At the WC level, the (001) surface of Cs2HgF4 (I4/mmm) (7.1 Å film) shows an electron affinity χ of 2.08 eV. At the PBEsol level, the (010) surface of SrBiO<sub>2</sub>Cl (P2<sub>1</sub>/m, no. 11) (8.4 Å slab) shows an electron affinity χ of 2.26 eV. According to HSE06, a free-standing 2D crystal of Sb2SSeTe has an electron affinity χ of 4.51 eV. At the r2SCAN level, the (001) surface of RbMnO<sub>4</sub> (rubidium permanganate) (Pnma, no. 62) (11.4 Å slab) shows an electron affinity χ of 5.31 eV. According to r²SCAN+rVV10, the (110) surface of CsLiSeO<sub>4</sub> (F-43m, no. 216) (8.6 Å slab) has an electron affinity χ of 2.56 eV. At the HSE06 level, the (100) surface of PbSn<sub>2</sub>Te<sub>3</sub> (Immm, no. 71) (9.0 Å slab) shows an electron affinity χ of 3.73 eV. At the HSE06 level, the (110) surface of Sr<sub>2</sub>Si (distrontium silicide) (Pnma, no. 62) (8.6 Å slab) (remark: doubtful) shows an electron affinity χ of 2.19 eV. At the r2SCAN level, the (110) surface of Rb<sub>2</sub>TiBr<sub>4</sub>I<sub>2</sub> (C2/m, no. 12) (12.4 Å slab) shows an electron affinity χ of 4.63 eV. At the HSE06+D3 level, a freestanding sheet of ScSbSe<sub>2</sub>Te (Cm, no. 8) (thickness of 2 layers) (remark: doubtful) shows an electron affinity χ of 3.57 eV. At the r²SCAN+SOC level, the (001) surface of TiSnS<sub>4</sub> (P2<sub>1</sub>/c, no. 14) (6.1 Å slab) (remark: doubtful: the cells may differ in a second way, such as a distortion that only some of them made, so their differences needn't come from the stated change) shows an electron affinity χ of 4.42 eV. At the r²SCAN+rVV10 level, the (010) surface of Bi<sub>2</sub>Se<sub>2</sub>Te (Immm, no. 71) (8.7 Å slab) shows an electron affinity χ of 4.94 eV. At the LDA level, a (100) film of Ba2MgF6 (about 8 Å thick (on the ordered crystal's own axes), with Br for the outermost F) shows an electron affinity χ of 1.92 eV. According to HSE06, the (100) surface of KFeAgF<sub>6</sub> (C2, no. 5) (5.9 Å slab) has an electron affinity χ of 5.83 eV. At the HLE16 level, the (100) surface of Rb<sub>2</sub>PtAs<sub>2</sub> (Cmcm, no. 63) (6.6 Å slab) shows an electron affinity χ of 1.18 eV. According to HISS, the (11-20) surface of MgCd<sub>3</sub>Se<sub>3</sub>Te (P3m1, no. 156) (6.5 Å slab) has an electron affinity χ of 3.48 eV. According to HISS+SOC, the (100) surface of stannite Ag<sub>2</sub>CdGeSe<sub>4</sub> (I-42m, no. 121) (14.7 Å slab) has an electron affinity χ of 5.13 eV.